An In atom (neighbours O at 2.07, 2.14, 2.17 and 2.17 Å; nearest metal In at 3.02 Å; 2.03 Å from the defect) with the most spin in its sphere at an O vacancy (charge +1; the missing O was bonded to 3 In; nearest metals In at 2.0 Å, In at 2.2 Å, In at 2.3 Å, Ga at 3.3 Å and Ga at 3.7 Å) in amorphous InGaZnO4 of low density (4.75 g/cm³) was studied in LAK on r2SCAN geometries (remark: not checked against measurements; a learned potential made the glass; the isotropic part lacks core polarization; this form is never the stable one in HSE06), where its isotropic ¹¹⁵In hyperfine coupling equals 2599 MHz, its principal ¹¹⁵In hyperfine value (smallest in size) equals 2540 MHz, its principal ¹¹⁵In hyperfine value (middle in size) equals 2544 MHz and its principal ¹¹⁵In hyperfine value (largest in size) equals 2712 MHz.